Simulation summary

With GGA-PBEsol, we obtain for Cu1 Ir1 Mg4 (#123) (on the lattice of IrCuIn4) a resistivity times mean free path, ρλ (along c) of 14.65 10⁻¹⁶ Ω m².

With BEEF-vdW, we obtain for Cu2 Mn1 Te4 Zr1 (#42) a volume of 30.6 Å³/atom.

Calculations on Nb1 Pt1 Rh1 Zn1 (#119) with LDA yield a volume of 14.5 Å³/atom.

Calculations on Nb2TiMo2 (I4/mmm) with r²SCAN yield a phonon-limited resistivity at 300 K of 35.8 μΩ cm.

Calculations on ordered BaSe$_{0.8}$Te$_{0.2}$ (#71) with GGA-PBEsol (remark: without LO-TO splitting) yield a top optical phonon of 147 cm-1.

With r²SCAN, we obtain for Li2 N2 Ti1 (#164) (+2.4% uniaxial strain along [1-100]) a lowest optical phonon at the zone centre (negative if imaginary) of -48.90 cm⁻¹, a mean electronic relative permittivity of 8.878 and a long-wavelength refractive index (mean over directions) of 2.980.

Calculations on Ge3 Mo2 (#139) with PET-OMat-S (machine-learned potential) yield a bulk modulus of 161 GPa.

With r²SCAN, we obtain for BaLa2SnO6 (R3) (-3% uniaxial strain along [0001]) a volume of 16.6 Å³/atom.

With PET-OMat-S (machine-learned potential), we obtain for half-Heusler ZrPdGe (F-43m) a shear modulus (Hill average) of 50.36 GPa, a Young's modulus (Hill average) of 133.1 GPa, an elastic constant C11 of 171.9 GPa, an elastic constant C12 of 101.0 GPa, an elastic constant C44 of 63.69 GPa and a Poisson's ratio (Hill average) of 0.322.

Calculations on ordered Sc$_{0.6}$In$_{0.4}$N (#12) with GW (G0W0@r2SCAN) yield a calculated smallest direct gap of 2.633 eV.

With GGA-PBEsol, we obtain for D022 VPd$_{3}$ (+4.5% shear strain between [100] and [001]) a net moment of 0.08 μB/atom.

Calculations on Mg2OS (Pmmn) (+1.6% biaxial strain in the (001) plane) with r²SCAN yield a calculated smallest direct gap of 3.971 eV.